Simulation summary

crystal	space group	case	method	V/N [A^3/atom]
Al8P5As3	Amm2	Amm2 order with 54% unlike pairs	MACE-MPA-0 (machine-learned potential)	22
Nb2Ti3Cu4	P-3m1	-	DFT-r2SCAN	15
Sr2Ti3O8	C2/m	-	DFT-PBEsol	13
Sr2SBr2	R-3m	-	DFT (LDA)	30